Calculated properties

1. MoO2 (space group C2/m): r2SCAN shortest distance between molybdenum and a neighbouring atom 1.972 Å